DFT results

C22H34Co2N2O20 (space group P-1) | r²SCAN+rVV10 shifted to the HSE06 gap | direct-transition absorption onset at α = 1 × 10⁴ cm⁻¹: 3.93 eV | computed excess of the optical onset over the energy gap: 0.18 eV | direct-transition absorption onset at α = 10 × 10⁴ cm⁻¹: 5.99 eV | 589 nm absorption coefficient due to k-conserving transitions: 0.00 per μm | photovoltaic efficiency limit of a 0.5 μm film from direct optical transitions: 0.1 %
triclinic C<sub>14</sub>H<sub>28</sub>CoN<sub>2</sub>O<sub>16</sub>P<sub>4</sub> (space group P-1) | r²SCAN+rVV10 shifted to the HSE06 gap | direct-transition absorption onset at α = 1 × 10⁴ cm⁻¹: 7.37 eV | computed excess of the optical onset over the energy gap: 2.38 eV | direct-transition absorption onset at α = 10 × 10⁴ cm⁻¹: 7.57 eV | 589 nm absorption coefficient due to k-conserving transitions: 0.00 per μm | photovoltaic efficiency limit of a 0.5 μm film from direct optical transitions: 0.0 %
monoclinic MoO<sub>8</sub>P<sub>2</sub> (space group P2<sub>1</sub>/c) | r²SCAN shifted to the HSE06 gap | direct-transition absorption onset at α = 1 × 10⁴ cm⁻¹: 3.14 eV | computed excess of the optical onset over the energy gap: 0.00 eV | direct-transition absorption onset at α = 10 × 10⁴ cm⁻¹: 3.18 eV | 589 nm absorption coefficient due to k-conserving transitions: 0.00 per μm | photovoltaic efficiency limit of a 0.5 μm film from direct optical transitions: 3.1 %
tetragonal AgAlI<sub>4</sub> (space group I-4) | r²SCAN+rVV10 shifted to the HSE06 gap | direct-transition absorption onset at α = 1 × 10⁴ cm⁻¹: 4.14 eV | computed excess of the optical onset over the energy gap: 0.03 eV | direct-transition absorption onset at α = 10 × 10⁴ cm⁻¹: 4.61 eV | 589 nm absorption coefficient due to k-conserving transitions: 0.00 per μm | photovoltaic efficiency limit of a 0.5 μm film from direct optical transitions: 0.0 %